WC-type MoC, -0.5% [0001] uniaxial strain / MACE-MPA-0 (machine-learned potential) / energy relative to the unstrained cell: 0.469 meV/atom / uniaxial stress, positive in tension: -2.885 GPa
InAlAsSb (Pmm2), +1.5% biaxial strain in the (100) plane, other dimensions held / SevenNet-0+D3(BJ) (machine-learned potential) / energy relative to the unstrained cell: 4.870 meV/atom / mean in-plane stress, positive in tension: 1.751 GPa